Calculated properties

LAK on r²SCAN geometries run on amorphous InGaZnO4 of low density (4.75 g/cm³), Ga atom (bonded to 5 O; 3.78 Å from the defect) at interstitial H (charge +1; as a hydroxyl; nearest metals Ga at 2.4 Å, In at 2.6 Å, Zn at 2.8 Å, Ga at 3.2 Å and Zn at 3.3 Å) (remark: such values missed their lab check; a learned potential made the glass) finished: quadrupole coupling C_Q of ⁷¹Ga = -7.1 MHz
r²SCAN with semicore states run on Ga2O3 in the amorphous phase, Ga atom (bonded to 4 O at 1.79 to 1.88 Å), quenched structure 1, no defects (remark: such values missed their lab check; a learned potential made the glass) finished: quadrupole coupling C_Q of ⁷¹Ga = -14.9 MHz